Calculated properties

PET-OMAD-S+D3(BJ) (machine-learned potential) predicts that MoSeTe (P-3m1) (ε_biax = -3.6% in the (0001) plane, all other strains zero) has an energy relative to the unstrained structure of 37.74 meV/atom and a mean in-plane stress σ∥ (positive = tensile) of -8.844 GPa.

EAM (force field) gives alpha-Zr (P6₃/mmc) ([0001] axis strained by +1%, remaining dimensions unchanged) an energy relative to the unstrained structure of 1.237 meV/atom and an axial stress under uniaxial loading (tensile positive) of 1.704 GPa.

DFT-PBEsol predicts that AlGa₃Sb₄ (Pmm2) (+1.5% uniaxial strain parallel to [010]) has an energy relative to the unstrained structure of 1.467 meV/atom and an axial stress under uniaxial loading (tensile positive) of 1.139 GPa.

DFT-PBEsol gives sinoite (Si₂N₂O) (ε_biax = -1.5% in the (010) plane) an energy relative to the unstrained structure of 5.673 meV/atom and a mean in-plane stress σ∥ (positive = tensile) of -4.810 GPa.

PW91 gives Mg₄SeTe₃ (P3m1) (ε_biax = -1.5% in the (0001) plane, all other strains zero) an energy relative to the unstrained structure of 3.895 meV/atom and a mean in-plane stress σ∥ (positive = tensile) of -1.370 GPa.

DFT-PBEsol predicts that SnSi2O6 (C222) (+2.4% uniaxial strain along [010]) has an energy relative to the unstrained structure of 1.426 meV/atom and an axial stress under uniaxial loading (tensile positive) of 1.269 GPa.

PET-MAD-S 1.6 (machine-learned potential) predicts that Ta2NbCo9 (P-3m1) (+2% biaxial strain in the (10-10) plane) has an energy relative to the unstrained structure of 13.61 meV/atom and a mean in-plane stress σ∥ (positive = tensile) of 9.120 GPa.

MEAM (force field) predicts that NiFe (C2/m) (+1.5% uniaxial strain along [010]) has an energy relative to the unstrained structure of 1.768 meV/atom and an axial stress under uniaxial loading (tensile positive) of 3.203 GPa.